## LaYV2O8 (I-4m2)
r2SCAN results
atomic volume: 14.3 A^3/atom

## AgAu2PS4 (I-42m)
PBEsol results
remark: without LO-TO splitting
highest phonon wavenumber at q = 0 (without LO–TO splitting): 437 cm⁻¹

## Zn$_{3}$TeS$_{2}$ (I2$_{1}$2$_{1}$2$_{1}$, No. 24), +3% biaxial strain in the (001) plane, other dimensions held
HSE06 results
calculated E$_{g}$^dir: 1.743 eV

## LaNiO4 (P-1)
HSE06 results
magnetic moment per atom: 0.17 μB/atom

## LiZrNO (Pmmn, No. 59)
PBEsol results
remark: doubtful
hole effective mass (harmonic mean over directions): 0.455 m_e

## ZrCo$_{3}$B (Pm$\bar{3}$m, No. 221), on the lattice of ZrRh3B
MACE-MPA-0 (machine-learned potential) results
wavenumber of the lowest-lying optical phonon at the Brillouin zone centre (negative if imaginary): 89.71 cm⁻¹

## HfS$_{2}$ (hafnium(IV) sulfide) (C2/m, No. 12)
r2SCAN results
average distance from Hf to its 6 nearest neighbors: 2.540 angstrom

## La$_{2}$PtGa$_{3}$ (Imm2, No. 44)
PBEsol results
DOS within ~0.2 eV of E$_{F}$: 0.786 states/eV per atom
isotropic shear modulus μ (Hill approximation): 29.76 GPa
Young's modulus E in the Hill approximation: 79.79 GPa
isotropic Poisson ratio (VRH): 0.340
polycrystalline longitudinal sound velocity: 3.856 km/s
transverse sound velocity v$_{t}$ of the polycrystalline aggregate: 1.897 km/s